Simulation summary

| Crystal | Symmetry | Case | Theory | Remark | Result |
|---|---|---|---|---|---|
| orthorhombic Al<sub>3</sub>PAs<sub>2</sub> | No. 44 | neutral Al<sub>As</sub>, 30-atom cell | DFT-PBE | - | mean outward shift of the defect site's first shell of neighbours 0.092 Å; largest shift of a host atom 0.119 Å |
| tetragonal HfSi<sub>4</sub>C<sub>5</sub> | No. 82 | neutral V<sub>C</sub> (next to 4 Si), 40-atom cell | DFT-r2SCAN | doubtful | mean outward shift of the defect site's first shell of neighbours 0.110 Å |
| rock-salt PbTe | Fm-3m | neutral Te vacancy, 32-atom cell | DFT-PBEsol | - | mean outward shift of the defect site's first shell of neighbours -0.117 Å; largest shift of a host atom 0.452 Å |
| MgRuSn4 | I4/mcm | neutral Mg vacancy, 24-atom cell | DFT-r2SCAN | - | mean outward shift of the defect site's first shell of neighbours -0.067 Å; largest shift of a host atom 0.109 Å |
| monoclinic TaNbO<sub>5</sub> | No. 6 | neutral V<sub>Nb</sub>, 28-atom cell | DFT (LDA) | - | mean outward shift of the defect site's first shell of neighbours 0.326 Å; largest shift of a host atom 1.435 Å |
| trigonal Cu<sub>2</sub>InAlO<sub>4</sub> | No. 164 | neutral In<sub>Al</sub>, 32-atom cell | DFT-PBE | - | mean outward shift of the defect site's first shell of neighbours 0.162 Å; largest shift of a host atom 0.168 Å |
| hexagonal La<sub>4</sub>MgOS<sub>6</sub> | No. 186 | neutral V<sub>S</sub> (3-fold site), 24-atom cell | DFT-PBE | - | mean outward shift of the defect site's first shell of neighbours -0.014 Å; largest shift of a host atom 0.181 Å |
| Ga2PAs | C2 | neutral P vacancy (site 1 of 3), 36-atom cell | DFT-PBE | - | mean outward shift of the defect site's first shell of neighbours -0.178 Å; largest shift of a host atom 0.320 Å |
| trigonal Si<sub>3</sub>CGe<sub>2</sub> | No. 156 | neutral V<sub>Ge</sub> (site 2 of 2), 24-atom cell | DFT-PBEsol | - | mean outward shift of the defect site's first shell of neighbours -0.511 Å; largest shift of a host atom 0.576 Å |
| TiRu2Al | P4/mmm | neutral Ru-on-Al antisite, 32-atom cell | DFT-PBEsol | - | mean outward shift of the defect site's first shell of neighbours -0.009 Å; largest shift of a host atom 0.050 Å |
| rhombohedral ordered NaCl<sub>0.5</sub>Br<sub>0.5</sub> | No. 166 | neutral Cl<sub>Br</sub>, 28-atom cell | DFT (LDA) | - | mean outward shift of the defect site's first shell of neighbours -0.076 Å; largest shift of a host atom 0.076 Å |
| trigonal ordered HfS<sub>1.5</sub>Se<sub>0.5</sub> | No. 156 | neutral S<sub>Se</sub>, 24-atom cell | PBE+D3(BJ) | - | mean outward shift of the defect site's first shell of neighbours -0.058 Å; largest shift of a host atom 0.177 Å |
| tetragonal HfZrGeTiO<sub>8</sub> | No. 82 | neutral V<sub>Ge</sub>, 60-atom cell | DFT-PBEsol | - | mean outward shift of the defect site's first shell of neighbours 0.204 Å; largest shift of a host atom 0.281 Å |
| tetragonal Ba<sub>2</sub>CaMoO<sub>6</sub> | No. 87 | neutral V<sub>Ba</sub>, 30-atom cell | DFT-r2SCAN | - | mean outward shift of the defect site's first shell of neighbours 0.100 Å; largest shift of a host atom 0.321 Å |
| trigonal InGa<sub>2</sub>NAs<sub>2</sub> | No. 156 | neutral V<sub>As</sub> (next to 4 Ga), 24-atom cell | DFT-PBEsol | - | mean outward shift of the defect site's first shell of neighbours -0.153 Å; largest shift of a host atom 0.669 Å |
| IrSi | P213 | neutral Ir vacancy, 32-atom cell | DFT-PBEsol | - | mean outward shift of the defect site's first shell of neighbours -0.047 Å; largest shift of a host atom 0.179 Å |
| Pb4Se3Te | R-3m | neutral Se vacancy (site 1 of 2), 32-atom cell | DFT-PBEsol | - | mean outward shift of the defect site's first shell of neighbours -0.071 Å; largest shift of a host atom 0.140 Å |
| monoclinic ordered Sn<sub>0.2</sub>Si<sub>0.1</sub>Ge<sub>0.7</sub> | No. 8 | neutral V<sub>Sn</sub> (next to 4 Ge), 30-atom cell | DFT-r2SCAN | - | mean outward shift of the defect site's first shell of neighbours -0.355 Å; largest shift of a host atom 0.510 Å |
| cubic La<sub>3</sub>Pt<sub>3</sub>Bi<sub>4</sub> | No. 220 | neutral V<sub>La</sub>, 40-atom cell | DFT-r2SCAN | - | mean outward shift of the defect site's first shell of neighbours -0.045 Å; largest shift of a host atom 0.187 Å |
| hexagonal NbMo<sub>3</sub>N<sub>4</sub> | No. 187 | neutral V<sub>Mo</sub> (site 2 of 2), 32-atom cell | DFT-PBEsol | - | mean outward shift of the defect site's first shell of neighbours 0.023 Å; largest shift of a host atom 0.096 Å |
| hexagonal SnGe<sub>2</sub> | No. 187 | neutral Ge<sub>Sn</sub> (next to 3 Ge and 1 Sn), 36-atom cell | DFT-PBE | - | mean outward shift of the defect site's first shell of neighbours -0.131 Å; largest shift of a host atom 0.137 Å |
| tetragonal YCo<sub>2</sub>Ge<sub>2</sub> | No. 139 | neutral V<sub>Y</sub>, 25-atom cell | DFT-PBEsol | - | mean outward shift of the defect site's first shell of neighbours -0.002 Å; largest shift of a host atom 0.070 Å |
| antifluorite K<sub>2</sub>Te | - | neutral V<sub>Te</sub>, 24-atom cell | DFT-r2SCAN | - | mean outward shift of the defect site's first shell of neighbours 0.034 Å; largest shift of a host atom 0.034 Å |
| HT-LiCoO₂ | - | neutral Co-site vacancy, 28-atom cell | DFT-PBEsol | - | mean outward shift of the defect site's first shell of neighbours 0.175 Å; largest shift of a host atom 0.187 Å |